| compound | symmetry | theory | result |
|---|---|---|---|
| monoclinic ZrRb₂Cl₂F₄ | C2/m, #12 | r2SCAN | main component Vzz of the EFG tensor at Rb 2.79 ×10²¹ V/m²; electric field gradient asymmetry η at the rubidium nucleus 0.66; magnitude of CQ(Rb) 9.02 MHz; maximum rubidium nuclear quadrupole resonance (NQR) frequency 4.83 MHz; main component Vzz of the EFG tensor at Zr 17.6 ×10²¹ V/m²; electric field gradient asymmetry η at the zirconium nucleus 0.35 |
| triclinic Mo-Ga-Al compound MoGaAl | P1̄, #2 | r2SCAN | cell volume per atom 15.2 Å³/atom |
| hexagonal strontium aluminum germanide Sr₂Al₃Ge | P6̄m2, #187 | r2SCAN | bulk modulus 46 GPa |
| tetragonal Sm-Co-In compound SmCoIn₅ | P4/mmm, #123 | r2SCAN | interband contribution to ε2 at 3 eV 15; interband contribution to ε2 at 5 eV 7.8 |
| trigonal cesium beryllium protactinium oxide Cs₃Be₂PaO₆ | P3̄m1, #164 | r²SCAN shifted to the HSE06 gap | static index of refraction (electronic only) 1.80; ε∞ 3.24; n at 589 nm 1.83; optical anisotropy Δn in the long-wavelength limit 0.008; Δn(589 nm) 0.010; Abbe number 38 |
| triclinic calcium silver fluoride CaAg₄F₇ | P1̄, #2 | r2SCAN | formation enthalpy -1.89 eV per atom |
| cubic cesium sodium indium hydride Cs₂NaInH₆ | Fm3̄m, #225 | r2SCAN | energy offset between the first and second valence bands 0.89 eV |
| monoclinic Y-Pt-Zn compound Y₄Pt₅Zn | C2/m, #12 | r2SCAN | second-order elastic constant C46 0.6 GPa |
| Y4PtAsTe2 | P2/m | r²SCAN+rVV10 | interband contribution to ε2 at 0.5 eV 37; interband contribution to ε2 at 0.75 eV 21; interband contribution to ε2 at 1 eV 7.9; interband contribution to ε2 at 1.25 eV 4.9; interband contribution to ε2 at 1.5 eV 4.0; interband contribution to ε2 at 2 eV 3.3 |
| BaCu(SeO4)2 | P-1 | r²SCAN+U | number of electrons in occupied 2p states per O atom 4.9; O 2p-band center vs. VBM (occupied states) -2.56 eV |
| hexagonal Ti-Ni-Ga compound TiNiGa | P6̄2m, #189 | r2SCAN | crystallographic density Dx 7.18 g/cm^3 |
| tetragonal Sc-Mn-Ga compound ScMn₄Ga₈ | I4/mmm, #139 | r2SCAN | site-resolved magnetic moment (Sc) -0.17 μB; site-resolved magnetic moment (Mn) 2.74 μB |
| tetragonal Mn-Fe-Pt compound Mn₂FePt | I4̄m2, #119 | r2SCAN | colour parameter L* 79; a* value -2; b* value -2; colour coordinate C* (CIELAB) 3 |
| tetragonal La-Zn-Ga compound LaZn₂Ga₂ | I4/mmm, #139 | r2SCAN | average Bader volume of La 22.9 Å^3; average Bader volume of Zn 17.7 Å^3; average Bader volume of Ga 19.6 Å^3 |
| monoclinic Pd₅Te₈Se₂ | Cm, #8 | r²SCAN+rVV10 | average net Bader charge per Pd atom -0.09 e; average net Bader charge per Te atom 0.13 e; average net Bader charge per Se atom -0.31 e |
| monoclinic C₃H₃O₃N₂Br | P2₁/m, #11 | r²SCAN+rVV10 | cell volume per atom 11.4 Å³/atom |